Simulation summary

crystal; space group; case; method; remark; result; lab value
NbWSe4; P-3m1, trigonal; As substitutional on Se (AsSe) (site 4 of 4), sublattice concentration 1/24; DFT-PBE; -; density of states within about 0.4 eV of the Fermi level 0.416 states/eV per atom; -
TiNbMo2; Imm2, orthorhombic; (010) surface plane, 6.7 Å thick layer; DFT-PBE; -; work function 4.50 eV; -
Ti3CN2; P-3m1, trigonal; -; SevenNet-0 (machine-learned potential); -; lowest optical phonon at the zone centre (negative if imaginary) 140.8 cm⁻¹; -
K3NaTe2; P-4m2, tetragonal; -; DFT-PBE; -; "density 2.554 g/cm³; mean distance to the nearest neighbour 3.451 Å; lattice constant a 5.667 Å; lattice constant c 8.007 Å; mean distance from K to its 4 nearest neighbours 3.489 Å; mean distance from Na to its 4 nearest neighbours 3.412 Å"; -
MgCu2-type ZrV2; -; -; DFT-PBEsol; -; lattice constant a 7.257 Å; a = 7.442 Å (C15)
hafnium diselenide (HfSe2); -; 2D slab; DFT-PBE; -; "calculated widest gap near the Fermi level 0.492 eV; calculated gap between filled and empty levels 0.492 eV"; -
costibite cobalt antimony sulfide; -; Mn substitutional on Co (MnCo), sublattice concentration 1/8; DFT-PBE; doubtful: it includes the strain energy of another functional's geometry; substitution energy 0.36 eV; -
GeSiO4; Cmmm, orthorhombic; (010) surface plane, 6.1 Å thick layer; DFT-PBEsol; -; surface energy 0.93 J/m²; -
CdSb4; P2_1/c, monoclinic; (010) surface plane, 12.1 Å thick layer; DFT-PBE; -; ionization potential 4.45 eV; -
Zr3TiO8; I-42m, tetragonal; neutral O-site vacancy (VO) (4-fold site), vs. pure elements, 24 atoms/cell; SevenNet-l3i5 (machine-learned potential); -; defect formation energy 5.54 eV; -
CoAg; P-6m2, hexagonal; (11-20) surface plane, 5.3 Å thick layer; WC; -; work function 4.18 eV; -
FeCo6Pt7; P4/mmm, tetragonal; Pb substitutional on Pt (PbPt) (site 3 of 4), with 14.3% lead; DFT-r2SCAN; -; "density of states within about 0.4 eV of the Fermi level 0.805 states/eV per atom; spin polarisation near the Fermi level -64.32 %; net spin moment of the cell 17.87 μB; largest spin moment on one atom 3.320 μB"; -
Th3Ge2; P4/mbm; -; DFT-PBEsol; -; density of states within about 0.2 eV of the Fermi level 0.835 states/eV per atom; -
La3Y3TaNbO14; P1, triclinic; -; SevenNet-0 (machine-learned potential); -; bulk modulus 106 GPa; -
InAl3N4; P3m1, trigonal; neutral In-site vacancy (VIn), 32 atoms/cell; DFT-PBEsol; doubtful: the moment doesn't fit the electron count, so bands are partly filled on this k-mesh; "net spin moment of the cell 2 μB; largest spin moment on one atom 0.368 μB"; -
K2NaNb3O9; P3m1, trigonal; neutral O-site vacancy (VO) (site 3 of 3), vs. pure elements, 30 atoms/cell; DFT-PBE; -; defect formation energy 4.85 eV; -
Zr2Ir; I4/mcm, tetragonal; (101) surface plane, 4.3 Å thick layer; DFT-PBEsol; -; density of states within about 0.2 eV of the Fermi level 1.237 states/eV per atom; -
InAlPAs; R3m, rhombohedral; Ge substitutional on P (GeP) (next to 1 Al and 3 In), sublattice concentration 1/8; DFT-PBEsol; -; "lattice constant a 4.079 Å; lattice constant c 40.41 Å; mean distance from the doped site to its 4 nearest neighbours 2.530 Å; change in volume per atom 0.685 %"; -
Ga3PAs2; Imm2, orthorhombic; (010) surface plane, 11.8 Å thick layer; HSE06@PBE; -; ionization potential 5.37 eV; -
PdSeS; Pca2_1, orthorhombic; -; rev-vdW-DF2; doubtful: it includes the strain energy of another functional's geometry; energy of formation -0.27 eV per atom; -
lanthanum aluminate (LaAlO3); I4/mcm, tetragonal; Ge substitutional on Al (GeAl), sublattice concentration 1/8; MACE-MPA-0 (machine-learned potential); -; substitution energy 4.36 eV; -
SrPbTi2O6; I-42m; -; DFT-PBEsol; doubtful; hole mass (harmonic mean over directions) 1.038 m_e; -
La2MgZn; P4/mmm, tetragonal; -; PW91; -; density of states within about 0.4 eV of the Fermi level 1.010 states/eV per atom; -
Li2AgPd; Fm-3m; -; vdW-DF-cx; doubtful: it includes the strain energy of another functional's geometry; energy of formation -0.26 eV per atom; -
InGa2N3; Cmc21; (100) surface, 14.9 Å film; HSE06@PBE; -; ionization potential 6.84 eV; -
Ag2GeS3; Cmc2_1, orthorhombic; (010) surface plane, 7.0 Å thick layer; DFT-PBE; -; "mean distance to the nearest neighbour 2.297 Å; distance between the film's outermost nuclei 4.550 Å; shortest distance between two atoms 2.138 Å"; -
CrSi2-type tantalum digermanide; -; (0001) surface plane, 9.0 Å thick layer; DFT-PBE; doubtful: it includes the strain energy of another functional's geometry; surface energy 1.69 J/m²; -
MoCrS2Se2; P3m1, trigonal; neutral Cr-site vacancy (VCr), 24 atoms/cell; rev-vdW-DF2; doubtful: the moment doesn't fit the electron count, so bands are partly filled on this k-mesh; calculated gap between filled and empty levels 0.000 eV; -
manganese telluride (MnTe); Cmcm, orthorhombic; -; DFT-r2SCAN; -; "density of states within about 0.4 eV of the Fermi level 0.219 states/eV per atom; largest spin moment on one atom 4.120 μB"; MnTe (NiAs type, P63/mmc): ordered moment 5 μB (for Mn)
ZrCuSi2; P4/nmm, tetragonal; neutral Zr-site vacancy (VZr), vs. pure elements, 32 atoms/cell; DFT-PBE; doubtful: it includes the strain energy of another functional's geometry; defect formation energy 4.40 eV; -
YScInN3; P3m1; (11-20) surface, 8.3 Å film; DFT-r2SCAN; -; calculated smallest direct gap 1.087 eV; -
In2GeSiO7; Cm, monoclinic; -; HSEsol; -; calculated band gap 4.15 eV; -